Simulation summary

r²SCAN run on Y11Cu4Zn9 [Cmmm] finished: mean Bader charge on yttrium atoms = 1.50 e, mean Bader charge on copper atoms = -1.37 e, mean Bader charge on zinc atoms = -1.22 e
r2SCAN+rVV10 run on Ba4SnI4 [C2/m] finished: mean Bader charge on barium atoms = 1.35 e, mean Bader charge on tin atoms = -2.14 e, mean Bader charge on iodine atoms = -0.81 e
r²SCAN run on CrNiAs [Pnma] finished: mean Bader charge on chromium atoms = 0.94 e, mean Bader charge on nickel atoms = -0.08 e, mean Bader charge on arsenic atoms = -0.86 e
r²SCAN run on V2CoNi9 [P4/mmm] finished: mean Bader charge on vanadium atoms = 1.16 e, mean Bader charge on cobalt atoms = 0.26 e, mean Bader charge on nickel atoms = -0.29 e
r2SCAN+U run on Mo2P4O15 [P2_1] finished: mean Bader charge on molybdenum atoms = 2.72 e, mean Bader charge on phosphorus atoms = 3.92 e, mean Bader charge on oxygen atoms = -1.41 e
r²SCAN run on CoRh3 [Pm-3m] finished: mean Bader charge on cobalt atoms = 0.51 e, mean Bader charge on rhodium atoms = -0.17 e
r²SCAN run on PdCu8 [I4/mmm] finished: mean Bader charge on palladium atoms = -0.41 e, mean Bader charge on copper atoms = 0.05 e
r2SCAN+rVV10 run on RbBiS2 [R-3m] finished: mean Bader charge on rubidium atoms = 0.80 e, mean Bader charge on bismuth atoms = 1.38 e, mean Bader charge on sulfur atoms = -1.09 e
r2SCAN+rVV10 run on Rb3Sr2UTe6 [C2/m] finished: mean Bader charge on rubidium atoms = 0.78 e, mean Bader charge on strontium atoms = 1.48 e, mean Bader charge on uranium atoms = 1.82 e, mean Bader charge on tellurium atoms = -1.19 e
r²SCAN run on Zr4NbAu3 [P4/mmm] finished: mean Bader charge on zirconium atoms = 1.32 e, mean Bader charge on niobium atoms = -0.66 e, mean Bader charge on gold atoms = -1.55 e
r²SCAN run on SrRhGa2 [R-3m] finished: mean Bader charge on strontium atoms = 1.39 e, mean Bader charge on rhodium atoms = -1.22 e, mean Bader charge on gallium atoms = -0.08 e
r²SCAN run on LaYBiO2 [I4mm] finished: mean Bader charge on lanthanum atoms = 1.95 e, mean Bader charge on yttrium atoms = 2.09 e, mean Bader charge on bismuth atoms = -1.24 e, mean Bader charge on oxygen atoms = -1.40 e
r2SCAN+rVV10 run on CrPSe4 [P-1] finished: mean Bader charge on chromium atoms = 1.25 e, mean Bader charge on phosphorus atoms = 0.52 e, mean Bader charge on selenium atoms = -0.44 e
r²SCAN run on Ag2AlBS4 [I-4] finished: mean Bader charge on silver atoms = 0.44 e, mean Bader charge on aluminum atoms = 2.34 e, mean Bader charge on boron atoms = 1.64 e, mean Bader charge on sulfur atoms = -1.22 e
r²SCAN run on CaPd2Si3 [C2/m] finished: mean Bader charge on calcium atoms = 1.40 e, mean Bader charge on palladium atoms = -0.91 e, mean Bader charge on silicon atoms = 0.14 e
r²SCAN run on Ca3LaAg2 [Pmc21] finished: mean Bader charge on calcium atoms = 1.22 e, mean Bader charge on lanthanum atoms = 0.95 e, mean Bader charge on silver atoms = -2.31 e
r2SCAN+rVV10 run on OsF7 [P-1] finished: mean Bader charge on osmium atoms = 3.23 e, mean Bader charge on fluorine atoms = -0.46 e
r2SCAN+rVV10 run on Bi4SeS2 [R-3m] finished: mean Bader charge on bismuth atoms = 0.66 e, mean Bader charge on selenium atoms = -0.89 e, mean Bader charge on sulfur atoms = -0.87 e
r2SCAN+U run on Rb2MnO3 [Cmcm] finished: mean Bader charge on rubidium atoms = 0.84 e, mean Bader charge on manganese atoms = 1.89 e, mean Bader charge on oxygen atoms = -1.19 e
r2SCAN+rVV10 run on SrYAuTe2Se [Cmcm] finished: mean Bader charge on strontium atoms = 1.50 e, mean Bader charge on yttrium atoms = 1.90 e, mean Bader charge on gold atoms = -0.35 e, mean Bader charge on tellurium atoms = -1.01 e, mean Bader charge on selenium atoms = -1.03 e
r2SCAN+rVV10 run on Rb2GeBr6 [Fm-3m] finished: mean Bader charge on rubidium atoms = 0.86 e, mean Bader charge on germanium atoms = 1.50 e, mean Bader charge on bromine atoms = -0.54 e
r2SCAN+rVV10 run on K2CaYbSb2 [P-4m2] finished: mean Bader charge on potassium atoms = 0.76 e, mean Bader charge on calcium atoms = 1.35 e, mean Bader charge on ytterbium atoms = 1.25 e, mean Bader charge on antimony atoms = -2.06 e
r²SCAN run on Y2Fe3 [Cmce] finished: mean Bader charge on yttrium atoms = 1.42 e, mean Bader charge on iron atoms = -0.95 e
r²SCAN run on Y3Pd [Cmcm] finished: mean Bader charge on yttrium atoms = 0.87 e, mean Bader charge on palladium atoms = -2.61 e